First-principles data

1. Nb3AlC (#63), dilute solid solution of beryllium: r2SCAN meta-GGA ΔH_sol(Be) -0.06 eV, beryllium solution energy E_sol at saturation 0.28 eV, Be-induced volume change per dopant atom -6.0 Å³
2. Co3N (P6322), dilute Be solute: r2SCAN meta-GGA ΔH_sol(Be) -0.39 eV, beryllium solution energy E_sol at saturation 1.64 eV, Be-induced volume change per dopant atom -2.4 Å³